DFT results

Mo4Mn5CrCo2 [C2/m] by mBEEF (remark: doubtful: it includes the strain energy of another functional's geometry) → formation energy 0.21 eV atom⁻¹
Hg2Cd2S2TeSe [Cm], Cm-type ordering by r²SCAN → formation energy -0.44 eV atom⁻¹